Q: What does HSE06 give for the N–Ga complex (NO–GaAl) in corundum (aluminium oxide) (charge 0, spin 1/2, about C1 symmetry, nucleus: O with 4 Al at 1.87 to 2.03 Å, 2.69 Å from the atom with the most spin)?
A: The ¹⁷O Fermi contact term is -14.4 MHz, the anisotropic part b of the ¹⁷O hyperfine interaction (A∥ = a<sub>iso</sub> + 2b) is -7.14 MHz, the e²qQ/h for ¹⁷O is 2.41 MHz, the η is 0.53, the N↑ − N↓ in the atom's Voronoi cell is 0.041 electrons and the s-projected spin magnetization within the atom's PAW sphere is 0.002 electrons.

Q: What does r²SCAN on HSE06 geometries give for the Y–Y complex (YHf–YHf) in monoclinic hafnium dioxide (charge -1, spin 1/2, about C1 symmetry, nucleus: O with 2 Hf at 1.99 to 2.12 Å and 1 Y at 2.17 Å, 2.9 Å from the atom with the most spin) (remark: a lower, rearranged state exists; in a test radical the isotropic part was over 25% off the all-electron value)?
A: The ¹⁷O Fermi contact term is -8.59 MHz and the anisotropic part b of the ¹⁷O hyperfine interaction (A∥ = a<sub>iso</sub> + 2b) is -7.18 MHz.

Task: estimate the r²SCAN on HSE06 geometries result for the vacancy–Ti complex (VMg–TiMg) in magnesia (charge +1, spin 1/2, about Cs symmetry, nucleus: O with 6 Mg at 2.08 to 2.15 Å, 2.96 Å from the atom with the most spin) (remark: HSE06, which gave the structure, may spread the hole too far; in a test radical the isotropic part was over 25% off the all-electron value).
Answer: ¹⁷O Fermi contact term -2.27 MHz and anisotropic part b of the ¹⁷O hyperfine interaction (A∥ = a<sub>iso</sub> + 2b) -4.20 MHz

Q: What does r²SCAN on HSE06 geometries give for Ag on Zn's site next to a vacancy of Zn in wurtzite ZnO (P63mc) (charge -2, spin 1/2, about Cs symmetry, nucleus: O with 3 Zn at 1.92 to 1.97 Å and 1 Ag at 2.07 Å, 2.07 Å from the atom with the most spin) (remark: in a test radical the isotropic part was over 25% off the all-electron value)?
A: The ¹⁷O Fermi contact term is -16.1 MHz and the anisotropic part b of the ¹⁷O hyperfine interaction (A∥ = a<sub>iso</sub> + 2b) is -13.9 MHz.

Task: estimate the HSE06 result for the Zn–Al complex (ZnGa–AlGa) in beta-gallia (C2/m, No. 12) (charge +1, spin 1, on the Ga site with 4 O at a mean 1.84 Å and the Ga site with 6 O at a mean 2.00 Å, about C1 symmetry, nucleus: O with 3 Ga at 1.87 to 2.03 Å, 3.91 Å from the atom with the most spin).
Answer: ¹⁷O Fermi contact term -28.6 MHz, anisotropic part b of the ¹⁷O hyperfine interaction (A∥ = a<sub>iso</sub> + 2b) -21.1 MHz, e²qQ/h for ¹⁷O 1.04 MHz, η 0.33, N↑ − N↓ in the atom's Voronoi cell 0.248 electrons and s-projected spin magnetization within the atom's PAW sphere 0.009 electrons

Task: estimate the DD-PBE0 on HSE06 geometries result for Co on Ti's site in rutile TiO2 (P42/mnm) (charge -1, spin 2, about D2h symmetry, nucleus: O with 3 Ti at 1.94 to 1.99 Å, 4.5 Å from the atom with the most spin, mean of 2 alike) (remark: the ground state is unsure).
Answer: ¹⁷O Fermi contact term -0.42 MHz, anisotropic part b of the ¹⁷O hyperfine interaction (A∥ = a<sub>iso</sub> + 2b) -0.23 MHz and N↑ − N↓ in the atom's Voronoi cell 0.005 electrons

Task: estimate the HSE06 result for the O–Si complex (O<sub>i</sub>–Si<sub>La</sub>) in hexagonal lanthanum(III) oxide (charge +2, spin 1/2, about Cs symmetry, nucleus: O with 1 O at 1.32 Å and 2 La at 2.59 Å, part of the defect and with the most spin).
Answer: ¹⁷O Fermi contact term -46.6 MHz, anisotropic part b of the ¹⁷O hyperfine interaction (A∥ = a<sub>iso</sub> + 2b) -98.4 MHz, e²qQ/h for ¹⁷O 16.5 MHz, η 0.71, N↑ − N↓ in the atom's Voronoi cell 0.556 electrons and s-projected spin magnetization within the atom's PAW sphere 0.009 electrons

Q: What does r²SCAN on HSE06 geometries give for C on O's site next to Ca on Zr's site in monoclinic ZrO2 (P21/c) (charge -1, spin 1/2, on the O site with 3 Zr at a mean 2.09 Å, about C1 symmetry, nucleus: O with 1 C at 1.44 Å and 3 Zr at 2.22 to 2.25 Å, 1.44 Å from the atom with the most spin) (remark: in a test radical the isotropic part was over 25% off the all-electron value)?
A: The ¹⁷O Fermi contact term is -20.9 MHz and the anisotropic part b of the ¹⁷O hyperfine interaction (A∥ = a<sub>iso</sub> + 2b) is -11.6 MHz.

Q: What does DD-PBE0 on HSE06 geometries give for the O–Hf complex (O<sub>i</sub>–Hf<sub>In</sub>) in c-indium sesquioxide (charge 0, spin 1/2, on the In site with 6 O at a mean 2.19 Å, about C1 symmetry, nucleus: O with 1 Hf at 2.01 Å, 1 O at 2.09 Å and 1 In at 2.10 Å, part of the defect and with the most spin) (remark: this charge is never the stable one)?
A: The ¹⁷O Fermi contact term is -45.9 MHz, the anisotropic part b of the ¹⁷O hyperfine interaction (A∥ = a<sub>iso</sub> + 2b) is -92.0 MHz, the e²qQ/h for ¹⁷O is -9.51 MHz and the N↑ − N↓ in the atom's Voronoi cell is 0.571 electrons.

Task: estimate the PBEsol on HSE06 geometries result for an As substitutional on Ge (AsGe) in argutite (germanium oxide) (charge 0, spin 1/2, about D2h symmetry, nucleus: O with 2 Ge at 1.87 to 1.91 Å and 1 As at 1.93 Å, 1.93 Å from the atom with the most spin, mean of 4 alike) (remark: this charge is never the stable one).
Answer: ¹⁷O Fermi contact term -91.8 MHz, anisotropic part b of the ¹⁷O hyperfine interaction (A∥ = a<sub>iso</sub> + 2b) -12.0 MHz, e²qQ/h for ¹⁷O 8.15 MHz and N↑ − N↓ in the atom's Voronoi cell 0.080 electrons

Q: What does PBEsol on HSE06 geometries give for the Y–P complex (YZr–PSi) in zircon-type ZrSiO<sub>4</sub> (charge +1, spin 1/2, about Cs symmetry, nucleus: O with 1 Si at 1.60 Å and 2 Zr at 2.15 to 2.30 Å, 2.67 Å from the atom with the most spin, mean of 2 alike)?
A: The ¹⁷O Fermi contact term is -1.45 MHz, the anisotropic part b of the ¹⁷O hyperfine interaction (A∥ = a<sub>iso</sub> + 2b) is -8.99 MHz and the N↑ − N↓ in the atom's Voronoi cell is 0.056 electrons.

Q: What does HSE06 give for Rh on Hf's site in HfZrO4 (Pc) (polar orthorhombic phase, Hf and Zr in alternate (001) planes, charge -2, spin 1/2, about C1 symmetry, nucleus: O with 2 Zr at 2.05 to 2.17 Å and 1 Hf at 2.09 Å, 2.64 Å from the atom with the most spin)?
A: The ¹⁷O Fermi contact term is -21.3 MHz, the anisotropic part b of the ¹⁷O hyperfine interaction (A∥ = a<sub>iso</sub> + 2b) is -4.27 MHz, the N↑ − N↓ in the atom's Voronoi cell is 0.031 electrons, the s-projected spin magnetization within the atom's PAW sphere is 0.002 electrons and the net p-electron spin within the atom's projector augmented-wave sphere is 0.019 electrons.